Simulation summary

crystal  symmetry  system  functional  remark  result
Ti2CO2  I-4m2  -2.4% biaxial strain in the (110) plane  PET-OMat-S+D3(BJ) (machine-learned potential)  -  mean atomic volume 11.7 A^3/atom
Ba3SrO2Cl4  Cm  -  MACE-MPA-0 (machine-learned potential)  without LO-TO splitting  highest optical phonon frequency at Γ 420 1/cm
Ca2H3NO6  P-62m  -  GGA-PBEsol  -  hole effective mass mh* harmonically averaged over directions 3.225 mₑ
PtSe  Fm-3m  -  GGA-PBE  -  C44 12.64 GPa; Poisson's ratio νH in the Hill approximation 0.384
hcp Y  -  +1.5% uniaxial strain along [11-20]  MEAM (force field)  -  total energy per atom referenced to zero strain 1.375 meV atom⁻¹; uniaxial stress σ (positive in tension) 0.877 GPa
ordered WS1.25Se0.75  Pm  Pm order with 25% unlike pairs  PET-OMat-S (machine-learned potential)  doubtful: it includes the strain energy of another functional's geometry  E_form -0.69 eV/atom
Sc2AlInN4  P2/m  -  rev-vdW-DF2  -  theoretical Eg 1.41 eV
HfZr2O6  I4/mmm  -  SCAN  -  theoretical Eg 4.00 eV
Hf4C3N  Pm-3m  +0.8% biaxial strain in the (001) plane  GGA-PBE  -  calculated density 12.71 g cm⁻³; mean NN distance 2.302 Å; smallest first-neighbour distance of hafnium 2.302 Å; longest center-to-vertex distance in the Hf coordination polyhedron 2.328 Å; lattice strain Δd/d0 of the (001) planes -0.310 %
Ho4Mn3Sb2Bi6  P-4m2  -  GGA-PBE  -  mean atomic volume 26.5 A^3/atom
ordered TaW0.5Mo0.5Se4  P3m1  -  GGA-PBE  doubtful: it includes the strain energy of another functional's geometry  E_form -0.68 eV/atom
SD-Li2PNO2  -  +2% biaxial strain in the (010) plane  r²SCAN  -  lowest optical phonon frequency at Γ (imaginary shown as negative) 197.2 1/cm; average high-frequency dielectric constant 2.836; directionally averaged long-wavelength refractive index 1.684